DFT results

an excess Ga atom in non-crystalline Si4O5N2 (mean over cells' lowest sites) was studied in DFT-r2SCAN (remark: not checked against measurements; a learned potential made the glass; charge or spin leaves the guest in some cells), where its double donor level (2+/+) above E_v equals 0.25 eV.

Within PBEsol on r2SCAN geometries, an added Ir atom in organosilicate glass (SiCOH), methyl-to-silicon ratio 2:3 (mean over cells' lowest sites) (remark: not checked against measurements; the glass is a bond-switching model) is found to have a donor level (+/0) above E_v of 2.57 eV and an acceptor ionization energy (0/−) of 3.32 eV.

Cobalt in an interstitial position (Co_{i}) in monoclinic ZrO2 was studied in G0W0 from r2SCAN + r2SCAN relaxation energies (remark: a lower state may be missing; less sure for a partly filled d or f shell; the host's gap may be too narrow; not converged with the cell's size; not checked against measurements), where its acceptor ionization energy (0/−) equals 4.44 eV.

an adatom of H on free-standing monolayer InSe was studied in dielectric-dependent range-separated hybrid r2SCAN (remark: the same atoms are lower as another defect; such values missed their lab check), where its donor level (+/0) above E_v equals 2.21 eV, its donor ionization energy (+/0) equals 0.97 eV, its ε(+1/0) − E_vac equals -4.74 eV, its acceptor ionization energy (0/−) equals 2.31 eV, its acceptor level (0/−) below E_c equals 0.87 eV and its ε(0/-1) − E_vac equals -4.64 eV.

Within DD-r2SCAN, B on Hf's site in monoclinic HfO2 (space group P21/c) (in its lowest form at each charge) (remark: not checked against measurements) is found to have an acceptor ionization energy (0/−) of 1.32 eV, a pressure derivative of the (0/-1) level position above the valence-band maximum of 8 meV/GPa and a linear pressure coefficient of E_CBM − ε(0/-1) of 0 meV/GPa.

Within G0W0 from r2SCAN + r2SCAN relaxation energies, interstitial B in alpha-quartz SiO2 (space group P3221) (remark: a lower state may be missing; the host's gap may be too narrow; not converged with the cell's size; not checked against measurements) is found to have a transition level (+/−) above E_v of 5.91 eV and a double acceptor level (−/2−) above E_v of 8.72 eV.

Within DFT-r2SCAN, manganese in an interstitial position (Mn_{i}) in zinc-blende SiGe (an ordered alloy, in its lowest form at each charge) (remark: the spin is unsure; not checked against measurements) is found to have a donor level (+/0) above E_v of 0.50 eV, a pressure derivative of the (+1/0) level position above the valence-band maximum of -23 meV/GPa and a linear pressure coefficient of E_CBM − ε(+1/0) of 5 meV/GPa.

an extra W atom on the Se side of free-standing Janus monolayer WSSe in the 2H phase was studied in dielectric-dependent range-separated hybrid r2SCAN (remark: the same atoms are lower as another defect; such values missed their lab check), where its donor level (+/0) above E_v equals 0.80 eV, its donor ionization energy (+/0) equals 1.97 eV, its ε(+1/0) − E_vac equals -5.32 eV, its acceptor ionization energy (0/−) equals 2.66 eV, its acceptor level (0/−) below E_c equals 0.10 eV and its ε(0/-1) − E_vac equals -3.45 eV.

Within DFT-HSE06, arsenic substituting for aluminum (AsAl) in α-Al2O3 (space group R-3c) (in its lowest form at each charge) (remark: not checked against measurements) is found to have an acceptor ionization energy (0/−) of 6.08 eV, a pressure derivative of the (0/-1) level position above the valence-band maximum of 22 meV/GPa and a linear pressure coefficient of E_CBM − ε(0/-1) of 29 meV/GPa.

Within DFT-HSE06, chlorine substituting for nitrogen (ClN) in AlN (in its lowest form at each charge) (remark: not checked against measurements) is found to have a double donor level (2+/+) above E_v of 4.69 eV, a pressure derivative of the (+2/+1) level position above the valence-band maximum of 13 meV/GPa and a linear pressure coefficient of E_CBM − ε(+2/+1) of 30 meV/GPa.

Interstitial Na in 2H-WS2 (space group P63/mmc) was studied in DD-RSH-CAM + a hydrogenic model with r2SCAN's band mass (remark: a lower state may be missing; this method missed its lab check), where its donor level (+/0) above E_v equals 1.54 eV and its donor ionization energy (+/0) equals 0.08 eV.

a vacancy of Mo in free-standing monolayer MoS2 (2H) under 4% biaxial tension was studied in DFT-HSE06 (remark: a charge is only barely stable; such values missed their lab check), where its donor level (+/0) above E_v equals 0.03 eV, its donor ionization energy (+/0) equals 1.25 eV and its ε(+1/0) − E_vac equals -6.12 eV.

Ruthenium substituting for titanium (RuTi) in rutile TiO2 (space group P4_2/mnm) was studied in DD-RSH-CAM (remark: less sure for a partly filled d or f shell; a charge may not be stable), where its triple donor level (3+/2+) above E_v equals 0.85 eV, its triple donor level (3+/2+) below E_c equals 3.22 eV, its double donor level (2+/+) above E_v equals 0.88 eV and its double donor level (2+/+) below E_c equals 3.20 eV.

Within DFT-HSE06, gadolinium substituting for silicon (GdSi) in 3C-SiC (space group F-43m) (remark: not checked against measurements; 4f levels left out) is found to have a donor level (+/0) above E_v of 0.36 eV, a donor ionization energy (+/0) of 1.86 eV, an acceptor ionization energy (0/−) of 1.00 eV and an acceptor level (0/−) below E_c of 1.22 eV.

Within dielectric-dependent range-separated hybrid r2SCAN, Nb on W's site in free-standing monolayer WSe2 (2H) under 2% biaxial tension (remark: depends on the cell's size; a charge is only barely stable; such values missed their lab check) is found to have a donor level (+/0) above E_v of 0.07 eV, a donor ionization energy (+/0) of 2.21 eV and an ε(+1/0) − E_vac of -5.77 eV.

Within DD-RSH-CAM, erbium substituting for zirconium (ErZr) in HfZrO4 (space group P-1) (an ordered alloy) (remark: a charge may not be stable; this method missed its lab check; 4f levels left out) is found to have a transition level (+/−) above E_v of 1.57 eV and a transition level (+/−) below E_c of 4.95 eV.

Within dielectric-dependent range-separated hybrid r2SCAN, Ti_Mo–H_ad defect pair in a free-standing trigonal-prismatic (2H) MoSe2 monolayer (remark: depends on the cell's size; the same atoms are lower as another defect; such values missed their lab check) is found to have a donor level (+/0) above E_v of 0.15 eV, a donor ionization energy (+/0) of 2.28 eV and an ε(+1/0) − E_vac of -5.83 eV.

Hydrogen in an interstitial position (H_{i}) in Pb2ZrTiO6 (space group R3m) was studied in r2SCAN with HSE06 band edges (remark: a lower state may be missing; the host's gap is unsure), where its transition level (+/−) above E_v equals 3.13 eV and its transition level (+/−) below E_c equals 0.75 eV.

Within DD-r2SCAN, hydrogen in an interstitial position (H_{i}) in BN (space group F-43m) (in its lowest form at each charge) (remark: not checked against measurements) is found to have a donor level (+/0) above E_v of 4.35 eV, a pressure derivative of the (+1/0) level position above the valence-band maximum of 7 meV/GPa and a linear pressure coefficient of E_CBM − ε(+1/0) of -3 meV/GPa.

Within DD-RSH-CAM, interstitial Ar in wurtzite GaN (space group P63mc) (remark: the carriers may be the host's own; a lower state may be missing; this method missed its lab check) is found to have a double donor level (2+/+) above E_v of 0.97 eV, a double donor level (2+/+) below E_c of 2.66 eV, a donor level (+/0) above E_v of 1.82 eV and a donor ionization energy (+/0) of 1.81 eV.

Within r2SCAN+rVV10 with HSE06 band edges, interstitial H in In3AlAs4 (space group P-43m) (an ordered alloy) (remark: a lower state may be missing; spin-orbit coupling matters here, and is left out) is found to have a transition level (+/−) above E_v of 0.83 eV and a transition level (+/−) below E_c of 0.20 eV.

Within DD-r2SCAN, lanthanum substituting for hafnium (LaHf) in zircon-type HfSiO4 (in its lowest form at each charge) (remark: not checked against measurements) is found to have a donor level (+/0) above E_v of 0.97 eV, a pressure derivative of the (+1/0) level position above the valence-band maximum of -5 meV/GPa and a linear pressure coefficient of E_CBM − ε(+1/0) of 30 meV/GPa.

Within DD-RSH-CAM, arsenic substituting for oxygen (AsO) in MgO (remark: the host's gap may be too wide; this method missed its lab check) is found to have a transition level (3+/+) above E_v of 3.41 eV, a transition level (3+/+) below E_c of 5.12 eV, a donor level (+/0) above E_v of 3.69 eV, a donor ionization energy (+/0) of 4.84 eV, an acceptor ionization energy (0/−) of 4.60 eV and an acceptor level (0/−) below E_c of 3.93 eV.

Ir on Si's site in β-Si3N4 (space group P63/m) (net spin 0 μB at charge +1 and 1 μB at charge 0) was studied in DD-r2SCAN, where its donor level (+/0) above E_v equals 2.05 eV and its donor ionization energy (+/0) equals 4.90 eV.